## reaction Ni(CH3CH(CH3)NC(CH2)NCH(CH3)CH3)(iPr-amd)* → Ni(iPr-amd)* + CH3CH(CH3)NC(CH2)NCH(CH3)CH3* on Ni/Si-terminated NiSi(111), iPr-amd: N,N'-diisopropylacetamidinate
rev-vdW-DF2 results
remark: the barrier may be far too high, as the path may not begin at the reactant's lowest pose
d_TS(Ni-N), breaking bond: 2.56 angstrom
magnitude of the imaginary vibrational wavenumber at the saddle point, slab kept rigid: 52 cm^-1
transition-state net Bader charge of the adsorbate: -2.08 e
ZPE(TS) − ZPE(reactant state): -0.06 eV